First-principles data

According to LDA+U, ZnHgTe2 [R3m] (+2% biaxial strain in the (0001) plane) has a strain energy of 6.481 meV atom⁻¹ and a mean in-plane stress σ_∥ (positive = tensile) of 1.688 GPa.
According to r2SCAN+D4, rhombohedral ordered CdSe0.5Te0.5 [#160] (biaxially strained by +3% in the (0001) plane, cell otherwise fixed) has a strain energy of 17.38 meV atom⁻¹ and a mean in-plane stress σ_∥ (positive = tensile) of 2.812 GPa.
At the MACE-MPA-0 (machine-learned potential) level, orthorhombic YbSi [#63] (under uniaxial strain of -0.8% in the [100] direction) shows a strain energy of 0.376 meV atom⁻¹ and a σ_uniaxial (tensile > 0) of -0.674 GPa.
At the MEAM (force field) level, hexagonal Co5Cu [#189] (+3.6% [1-100] uniaxial strain, lateral dimensions fixed) shows a strain energy of 11.63 meV atom⁻¹ and a σ_uniaxial (tensile > 0) of 5.710 GPa.
At the SevenNet-0 (machine-learned potential) level, monoclinic Ga5AlAs6 [#8] (under uniaxial strain of +1.6% in the [001] direction) shows a strain energy of 1.406 meV atom⁻¹ and a σ_uniaxial (tensile > 0) of 1.189 GPa.
According to PBEsol, hexagonal ZrSiC2 [#186] ((10-10) biaxial strain, ε = -1%) has a strain energy of 2.519 meV atom⁻¹ and a mean in-plane stress σ_∥ (positive = tensile) of -3.004 GPa.
At the PET-OMat-S (machine-learned potential) level, tetragonal ordered W0.75Mo0.25O3 [#107] ((100) biaxial strain, ε = -0.75%) shows a strain energy of 2.434 meV atom⁻¹ and a mean in-plane stress σ_∥ (positive = tensile) of -3.732 GPa.
According to SevenNet-0 (machine-learned potential), rhombohedral ordered ScIn0.5Ga0.5Se3 [#146] ((0001) biaxial strain, ε = -2%) has a strain energy of 5.615 meV atom⁻¹ and a mean in-plane stress σ_∥ (positive = tensile) of -1.914 GPa.